Formula & Space group & System & Theory & Remark & Result & experimental value \\
\hline
chromium tungsten molybdenum nitride Cr$_2$WMoN$_4$ & Cm, No. 8 & (100)-plane biaxial strain: +1.2% & PET-OMat-S (machine-learned potential) & doubtful: the cells may differ in a second way, such as a distortion that only some of them made, so their differences needn't come from the stated change & energy difference ΔE with respect to the unstrained lattice 5.754 meV/atom; avg. in-plane stress (+ = tension) 5.507 GPa & - \\
aluminum antimonide AlSb & P6$_3$/mmc, No. 194 & - & DFT-LDA & - & N(E) within ~0.2 eV of E$_F$ 0.390 states/eV per atom; mean magnitude of the group velocity on the Fermi surface 7.405 10⁵ m/s; relative energy vs. the sphalerite-type polymorph 142.5 meV/atom & - \\
molybdenum rhenium telluride MoReTe$_4$ & P$\bar{6}$m2, No. 187 & - & r²SCAN+rVV10 & - & net spin moment 0.2 μB/atom & - \\
zirconium titanium oxide ZrTi$_3$O$_8$ & C2/m, No. 12 & (001)-plane biaxial strain: -1% & DFT-LDA & - & V/N 11 Å3/atom & - \\
cubic perovskite PbMoO$_3$ & Pm$\bar{3}$m, No. 221 & - & GGA-PBEsol & - & formation enthalpy -1.7 eV atom⁻¹ & - \\
barium titanium tin oxide Ba$_2$TiSnO$_6$ & P4mm, No. 99 & - & GGA-PBEsol & - & formation enthalpy -2.8 eV atom⁻¹ & - \\
cadmium zinc oxide CdZn$_3$O$_4$ & Cm, No. 8 & - & RPBE & - & CBM effective mass 0.10 mₑ & - \\
NbWMo2S8 & Pmm2 & - & PBE+D3(BJ) & - & distance from niobium to the furthest atom in its first coordination sphere 2.451 Å & - \\
zirconium selenide ZrSe$_2$ & P4$_2$/nmc, No. 137 & - & GGA-PBE & - & calculated E$_g$ 0.5 eV & ZrSe2 (P-3m1): band gap 1.2 eV \\
HfWCN & R3m & at 5 GPa & GGA-PBE & - & N(E) within ~0.2 eV of E$_F$ 0.308 states/eV per atom; mean magnitude of the group velocity on the Fermi surface 6.601 10⁵ m/s & - \\
lead tin titanium oxide Pb$_2$SnTiO$_6$ & Amm2, No. 38 & - & GGA-PBEsol & - & formation enthalpy -1.9 eV atom⁻¹ & - \\
nickel manganese tin oxide NiMn$_2$SnO$_6$ & R3, No. 146 & (0001)-plane biaxial strain: +3% & WC & - & net spin moment 0.6 μB/atom & - \\